## ScSbTe in I4/mmm, (100) surface plane, film 8.3 angstroms in thickness
SCAN+rVV10 results
remark: doubtful: it includes the strain energy of another functional's geometry
surface energy: 0.75 J/m2